DFT results

Q: What does B2GP-PLYP-D3(BJ)//ωB97X-D3(BJ) give for the gas-phase dissociative electron attachment e⁻ + Hf(OMe)4(PH3) → Hf(OMe)4⁻ + PH3 (remark: not checked against measurements)?
A: The 0 K thermochemical limit for the reaction is 1.00 eV.

Task: estimate the ωB97M-V/SMD//B3LYP-D4 result for the aqueous cleavage of the Si-O bond of Si(CH2SiH3)(OH)2-OSiH3 (a cluster model of a low-k film or a silane's monolayer) by HF (with 3 extra explicit water molecules and 1 M etchant, via an associative route) (remark: this method missed its lab check; the change with temperature is unreliable).
Answer: overall free-energy barrier ΔG‡ (80 °C, largest climb from the reactants or any earlier minimum) 72.8 kJ mol⁻¹ and log10(k_Eyring/s⁻¹) per bond at 80 °C with 1 mol/L etchant 2.1

Q: What does r2SCAN give for a tellurium-for-oxygen substitution in monoclinic ZrO2 (P21/c) (O site with 3 Zr ligands, mean bond length 2.09 Å, net spin moment 0 μB when the charge is 0 and 1 μB when it is -1) (remark: the host also self-traps holes; such values missed their lab check)?
A: The emission FWHM at 0 K for hole capture in charge state -1 is 0.48 eV.

Q: What does PBEsol give for 3-atom Rh cluster on the Ir(111) surface (non-reacted adsorption configuration) (remark: the same calculation in r2SCAN+rVV10 missed its lab check)?
A: The energy of the heaped or upright form less the flat-lying form is 1.94 eV.

Q: What does r2SCAN+rVV10 give for the reaction Si-C + NH3 → Si-NH2 + H-C of one molecule with one Si-C bond in hydrogenated a-SiC containing 42 atom % H (Si40C44H60 supercell) (at one 1.92 Å bond picked for a low transition state, with the attacked Si bonded to 1 H and 3 C, and the leaving C to 4 Si at angles of 82°, 110° and 130° to the bond, in the product) (remark: the glass is a bond-switching model; the molecule falls apart with no barrier)?
A: The Si–C distance (attacked atom to leaving atom) is 3.23 angstrom, the r(Si_attacked–N_molecule) is 1.74 angstrom, the N(molecule)–H(transferred) distance is 1.95 angstrom and the C···H distance (leaving atom to transferred atom) is 1.10 angstrom.

Task: estimate the harmonic transition-state theory on RPBE//rev-vdW-DF2 result for the decomposition of surface-bound H2O to surface-bound OH and H on Ru(0001) with 7.9 coadsorbed O atoms per nm² (supercell area of 1.02 nm²).
Answer: log10(kf/s⁻¹) at 200 °C 2.6, log10(kf/s⁻¹) at 300 °C 4.4, log10(kf/s⁻¹) at 400 °C 5.7, log10 kb (s⁻¹ per site, unit coverages) at 300 °C 9.7 and log10 of the reactive sticking coefficient at 300 °C, neglecting site blocking by the layer -9.7

Task: estimate the RPBE ΔSCF on r2SCAN+rVV10 geometries result for an O atom (bonded to H and C, and to Cu of the surface) of intact adsorbed BuOH on clean Cu(111) (adsorbed at an areal density of 1.14/nm²) (remark: its lab check passed, but had no case like this).
Answer: O 1s core-electron binding energy (CEBE) from EF on a scale anchored to one measured line 532.84 eV

Task: estimate the a mean-field microkinetic model on optB88-vdW//rev-vdW-DF2 (worse than guessing on published processes) result for thermal ALD of NiAl on Al/Ni-terminated NiAl(110) from Ni(acac)2, then Al(CH3CH(CH2)CH3)3 (doses: 10 Pa for 2 s then 100 Pa for 10 s, with 5 s purges, acac: acetylacetonate) (remark: this model missed its lab check; the model has no sink for the precursor's carbon, so any that stays limits growth; no growth of NiAl, with solid Al2O3 favoured; that may be false, as this functional puts deposition too far uphill; the co-reactant alone keeps depositing its own metal).
Answer: net Al deposition per ALD cycle at 300 °C 0.00 atoms/nm², net Ni deposition per ALD cycle at 300 °C 0.00 atoms/nm², net Al deposition per ALD cycle at 400 °C 0.00 atoms/nm² and net Ni deposition per ALD cycle at 400 °C 0.00 atoms/nm²

Q: What does rev-vdW-DF2 give for SiCl2CH3 adsorbed on Sc/Si-terminated ScSi(010) (axes c < a < b) (remark: this method missed its lab check; the program warned about an electronic state; some starts fell apart, so it may be short-lived)?
A: The formation energy relative to CH4(g), SiH4(g), HCl(g) and H2(g) is -3.45 eV.

Q: What does LAK ΔSCF on r2SCAN geometries give for an O atom (of a hydroxyl; neighbours Zn at 1.99 Å (which has 4 O), Ga at 2.10 Å (5 O); H at 0.981 Å; 0.98 Å from the defect) at interstitial H (charge -1; as a hydroxyl; nearest metals Zn at 2.3 Å, Ga at 2.4 Å, Ga at 2.4 Å, In at 2.8 Å and In at 3.2 Å) in amorphous phase of In-Ga-Zn-O with 1:3:2 cation stoichiometry (remark: a learned potential made the glass; metals trap two of the electrons, and in HSE06 such forms are almost never as stable as charge +1; includes a lasting rearrangement of the glass; without the cell's charged background, about 0.2 eV higher per unit of positive charge)?
A: The ΔBE(O 1s) relative to the O mean in the defect-free film is 1.40 eV.

Q: What does optB86b-vdW give for a stack of two antiparallel HfSe2 monolayers slipping from the AbC AcB to the AbC BaC stacking sequence (at 2 GPa vertical pressure, sites listed from the bottom up, capitals for anions) (remark: the same calculation in r2SCAN+rVV10 missed its lab check; sensitive to the choice of valence shells)?
A: The domain wall width w_shear (FK model) is 3.21 nm.

Q: What does ωB97M-V//ωB97X-D3(BJ) give for gaseous BCl3(NH3) (name: amminetrichloroboron) (remark: not checked against measurements)?
A: The vertical IE is 10.51 eV and the adiabatic ionization energy (AIE) is 10.02 eV.

Q: What does rev-vdW-DF2 give for As substituted for one Mo atom 4.6 Å beneath the Mo/Si-terminated tetragonal MoSi2(110) surface?
A: The vertical position of As above the clean surface's outermost atoms is -3.99 angstrom, the off-center displacement of As is 0.62 angstrom, the As–Si nearest-neighbour distance is 2.43 angstrom, the As–Mo nearest-neighbour distance is 2.81 angstrom, the q_Bader(As) is -0.44 e and the maximal displacement magnitude among host atoms is 0.42 angstrom.

Q: What does harmonic transition-state theory on optB88-vdW//rev-vdW-DF2 give for the reaction TiCpCl* → TiCl* + (Cp)* on N/Ti-terminated TiN(100) (remark: the same calculation in rev-vdW-DF2 missed its lab check on barriers)?
A: The log10(kf/s⁻¹) at 200 °C is -7.3, the log10(kf/s⁻¹) at 300 °C is -3.5, the log10(kf/s⁻¹) at 400 °C is -0.9 and the log10 kb (s⁻¹ per site, unit coverages) at 300 °C is 11.2.

Task: estimate the optB88-vdW//r2SCAN+rVV10 result for the reaction PH2(tBu) → PH2* + tBu* (opening one of the surface's Si-Si bonds; PH2(tBu) = (tert-butyl)phosphine) on H-terminated Si(100)-(2×1), one H per surface dimer atom (surface cell area 1.18 nm²) (remark: r2SCAN+rVV10 missed its lab check on barriers).
Answer: energy barrier with respect to the adsorbed state 2.07 eV and energy of the transition state with respect to the separated reactants 1.62 eV

Task: estimate the r2SCAN+rVV10 result for one tantalum atom on an unsupported 1T-phase PtSe2 monolayer with one selenium vacancy on the upper side (adsorbed from below) (remark: this method missed its lab check).
Answer: z (mid-plane of the sheet = 0) -2.11 angstrom

Task: estimate the ωB97M-V//ωB97X-D3(BJ) result for the gas-phase ion-pair formation e⁻ + Ru(C4H6)(CO)3 → Ru(CO)3⁻ + 1,3-C4H6⁺ + e⁻ (ligand: butadiene) (remark: not checked against measurements).
Answer: 0 K thermochemical limit for the reaction 9.95 eV

Q: What does LAK give for Al_N in the TiN(001)–m-HfO2(010)–TiN(001) capacitor stack with 7.5 surplus O per nm² (site in the electrode's interface layer (interface 1), CN(Ti) = 5, 9.4×10¹³ cm⁻²) (remark: one site in one model; the defect moves or rebonds away from this site; includes another atom's leaving its site; includes a wider rearrangement of the stack; only its sign was checked against measurements)?
A: The change in electron barrier height, ΔΦB,n (positive = higher EWF) is -0.27 eV.

Task: estimate the optB88-vdW//rev-vdW-DF2 result for adsorbed CH2CHC on CoSi(100) (mixed Co/Si termination, 15.4 Si/nm² preadsorbed) (supercell area of 1.17 nm²) (remark: the same calculation in rev-vdW-DF2 missed its lab check on clean surfaces).
Answer: formation energy referenced to gas-phase CH4 and H2 2.81 eV and E_ads − E_ads(clean surface), positive if weaker -0.40 eV

Task: estimate the transition-state theory on rev-vdW-DF2//r2SCAN+rVV10 result for the reaction [CH3O3S]* + Ru(tmm)(CO)3 → [CH3O3S]Ru(tmm)(CO)2* + CO (Ru(tmm)(CO)3 = tricarbonyl(trimethylenemethane)ruthenium) at a full inhibitor layer of methanesulfonic acid (bound by MeSO3H + OH* → CH3SO3* + H2O; 0.7 per nm²) on methylated a-SiO2 slab modeling SiOCH, bearing 2.8 Si-CH3 groups and 1.4 OH groups per nm² (10 Pa gas pressure, 1.45 nm² cell) (remark: not checked against measurements; an unconfirmed saddle; one patch of a glass that a learned potential made; the slab may have a lower form; with estimated vibrations).
Answer: log10 of the forward rate constant from the adsorbed state (s⁻¹) at 250 °C -5.1

Task: estimate the rev-vdW-DF2 result for the α-Al2O3(0001)-supported Sb_5 cluster (bare support) (lowest-energy structure found, unreacted with the surface) (remark: the same calculation in r2SCAN+rVV10 missed its lab check; the flat form isn't level).
Answer: energy gain per atom on clustering of isolated adatoms (positive if clustering is favourable) 1.36 eV, adatom detachment energy (one atom, final state an isolated adatom) 1.09 eV, average binding energy per atom of the supported cluster, free-atom reference (positive = bound) 2.59 eV and fragmentation energy, N → 3 + 2 atoms, both fragments adsorbed 0.92 eV

Task: estimate the RPBE result for the hcp Ru(0001) / 7.2 F atoms per nm² / CsCl-type RuAl(110) junction (bottom-up, matched 15:8 in-plane cells, ≤ 2% lattice strain, aligned close-packed directions) (remark: the same calculation in r2SCAN missed its lab check; an idealized interface; the parted faces rebuild; a lower structure may exist).
Answer: smallest work of separation among the possible fracture planes 1.97 J/m^2

Task: estimate the r2SCAN+rVV10 result for the reaction Al* + F* + HNMe2(g) → Al(NMe2)* + HF(g) at a top Al atom (originally bonded to 5 F) on non-crystalline AlF3 (1.39 nm² supercell) (remark: not checked against measurements; one site of one small amorphous model).
Answer: reaction energy of the ligand's uptake 0.96 eV

Q: What does HSE06 on r2SCAN geometries give for a Zn atom (bonded to 4 O; 3.31 Å from the defect) at an O vacancy (charge 0; the missing O was bonded to 2 Ga and 2 Zn; nearest metals Ga at 1.6 Å, Ga at 1.7 Å, Zn at 2.6 Å, Zn at 2.8 Å and Zn at 3.3 Å) in amorphous oxide of Ga and Zn in the atomic ratio 1:2 (remark: such values missed their lab check; a learned potential made the glass; includes a lasting rearrangement of the glass)?
A: The ⁶⁷Zn NMR quadrupolar coupling parameter C_Q is 24.3 MHz.